[rev-vdW-DF2] the reaction (CH3)2NNH2* → N(CH3)2* + NH2* on Rh(111) precovered with 1.9 acac per nm², 1.57 nm² cell, acac: acetylacetonate: N···N distance in the TS, breaking bond = 2.72 Å, ν‡ (magnitude of the imaginary frequency, fixed slab) = 88 cm-1, q_ads(TS), net Bader charge = -0.19 e, ZPE difference between transition state and initial state = -0.20 eV